Within PET-OMat-S (machine-learned potential), W3Mo2N5 (Cm) (remark: without LO-TO splitting) is found to have an ω_max(Γ) of 567 cm⁻¹.